Computed values

crystal  case  theory  remark  activation energy from the adsorbed reactant [eV]  E_TS − E(gas-phase reactant) [eV]
MoO₂(acac)2* → MoO(acac)2* + O* on Mo(321), Si precoverage 5.4 nm⁻²  1.67 nm² cell, acac: acetylacetonate  optB88-vdW//rev-vdW-DF2  the same calculation in rev-vdW-DF2 missed its lab check on clean surfaces' barriers  0.15  -3.95